[r2SCAN+rVV10] trigonal CaB2F8 in P-3m1, trigonal, +1.6% biaxial strain in the (0001) plane (remark: doubtful): directional harmonic mean hole mass ⟨1/m_h*⟩⁻¹ = 7.823 mₑ
[DFT-LDA] BrF5 in Cmc21 (remark: doubtful): directional harmonic mean hole mass ⟨1/m_h*⟩⁻¹ = 2.375 mₑ
[BEEF-vdW] monoclinic C10H8N2 in P2_1/c, monoclinic (remark: doubtful): directional harmonic mean hole mass ⟨1/m_h*⟩⁻¹ = 7.253 mₑ
[r2SCAN meta-GGA] RbKTe5 in Cm: directional harmonic mean hole mass ⟨1/m_h*⟩⁻¹ = 0.354 mₑ, Voigt–Reuss–Hill shear modulus = 7.68 GPa, Hill Young's modulus E_H = 19.84 GPa, ν_VRH = 0.292, aggregate compressional wave velocity V_P = 2.380 km/s
[DFT (PBEsol)] monoclinic Ca3Y3As2PS3 in Cm, monoclinic (remark: doubtful: the gap is so narrow that the bands may be inverted): directional harmonic mean hole mass ⟨1/m_h*⟩⁻¹ = 0.364 mₑ
[mBJ] cubic Ba4Al6O12Te in I-43m, cubic (remark: doubtful): directional harmonic mean hole mass ⟨1/m_h*⟩⁻¹ = 3.617 mₑ
[DFT (PBEsol)] Na3MoO4 in I-42m (remark: doubtful: the gap is so narrow that the bands may be inverted): directional harmonic mean hole mass ⟨1/m_h*⟩⁻¹ = 4.024 mₑ
[EV93] CuHg2AlTe4 in Pmn21: directional harmonic mean hole mass ⟨1/m_h*⟩⁻¹ = 0.176 mₑ, median ħω of optical transitions = 3.376 eV
[rev-vdW-DF2] triclinic H3CdSBr3 in P1, triclinic, on the lattice of H3CdSI3 (remark: doubtful): directional harmonic mean hole mass ⟨1/m_h*⟩⁻¹ = 1.838 mₑ
[DFT (PBEsol)] 15R-ZnS, -1.5% uniaxial strain along [0001]: directional harmonic mean hole mass ⟨1/m_h*⟩⁻¹ = 0.399 mₑ, energy relative to the unstrained structure = 1.830 meV/atom, uniaxial stress (tension positive) = -1.860 GPa; vs measured: unstrained ZnS (phase not stated): hole mass 0.57 m_e (average weighted mass)
[vdW-DF-cx] tetragonal Hf3ZrO8 in I-42m, tetragonal (remark: doubtful): directional harmonic mean hole mass ⟨1/m_h*⟩⁻¹ = 1.183 mₑ
[r2SCAN meta-GGA] tetragonal CuAlS2 in P4_2/m, tetragonal: directional harmonic mean hole mass ⟨1/m_h*⟩⁻¹ = 1.153 mₑ, Voigt–Reuss–Hill shear modulus = 8.08 GPa, Hill Young's modulus E_H = 20.30 GPa, second-order elastic constant C11 = 21.35 GPa, second-order elastic constant C12 = 4.49 GPa; vs measured: CuAlS2 (I-42d): hole mass 1.1 m_e (single crystal, heavy holes, topmost valence band V1, from exciton translation mass 1.0-1.3, exciton reflectivity analysis)
[r2SCAN meta-GGA] hexagonal Mg2Ga2O5 in P6_3/mmc, hexagonal, on the lattice of Mg2In2O5 (remark: doubtful): directional harmonic mean hole mass ⟨1/m_h*⟩⁻¹ = 3.970 mₑ
[r2SCAN meta-GGA] orthorhombic Cd2GeO4 in Pbam, orthorhombic: directional harmonic mean hole mass ⟨1/m_h*⟩⁻¹ = 1.986 mₑ, Voigt–Reuss–Hill shear modulus = 59.21 GPa, Hill Young's modulus E_H = 159.5 GPa, ν_VRH = 0.347, aggregate compressional wave velocity V_P = 5.845 km/s
[DFT (PBEsol)] NaBiCl6 in R-3m (remark: doubtful): directional harmonic mean hole mass ⟨1/m_h*⟩⁻¹ = 1.625 mₑ
[r2SCAN+D3(BJ)] rhombohedral COSe in R3m, rhombohedral, +4.5% biaxial strain in the (10-10) plane (remark: doubtful): directional harmonic mean hole mass ⟨1/m_h*⟩⁻¹ = 2.372 mₑ
[MS1] ullmannite-type IrBiSe: directional harmonic mean hole mass ⟨1/m_h*⟩⁻¹ = 0.344 mₑ
[TASK] rhombohedral AlB6P7 in R3, rhombohedral: directional harmonic mean hole mass ⟨1/m_h*⟩⁻¹ = 0.255 mₑ
[r2SCAN+rVV10] monoclinic C2Cl6Zn in P2_1/c, monoclinic, at 2 GPa (remark: doubtful): directional harmonic mean hole mass ⟨1/m_h*⟩⁻¹ = 1.747 mₑ
[DFT (PBEsol)] rhombohedral Pb5HgSSe5 in R3, rhombohedral: directional harmonic mean hole mass ⟨1/m_h*⟩⁻¹ = 0.251 mₑ
[rVV10] monoclinic C6F4I2 in P2_1/c, monoclinic, -1% biaxial strain in the (001) plane (remark: doubtful): directional harmonic mean hole mass ⟨1/m_h*⟩⁻¹ = 1.588 mₑ
[DFT-LDA] triclinic C18H4I4N4S4 in P-1, triclinic, at 2 GPa: directional harmonic mean hole mass ⟨1/m_h*⟩⁻¹ = 2.603 mₑ
[r2SCAN meta-GGA] tetragonal Li2BaNb2O7 in I4/mmm, tetragonal: directional harmonic mean hole mass ⟨1/m_h*⟩⁻¹ = 1.559 mₑ
[BLYP] hexagonal La2O3 in P-3m1, +2% uniaxial strain along [11-20], other dimensions held (remark: doubtful): directional harmonic mean hole mass ⟨1/m_h*⟩⁻¹ = 1.903 mₑ